DFT results

At the PBEsol+D3(BJ) level, monoclinic GaTe shows a calculated largest energy gap near the Fermi level of 1.029 eV and a calculated energy gap between occupied and unoccupied states of 1.029 eV. When it is measured, the band gap is 1.66 eV (298 K).